{"formula": "Cd3Hg2S4Se", "sg": "R3m", "xc": "MACE-MPA-0+D3(BJ) (machine-learned potential)", "shear modulus (Hill average) [GPa]": 12.15, "Young's modulus (Hill average) [GPa]": 33.90, "elastic constant C11 [GPa]": 76.52, "elastic constant C12 [GPa]": 45.01, "elastic constant C13 [GPa]": 39.50, "elastic constant C33 [GPa]": 84.23}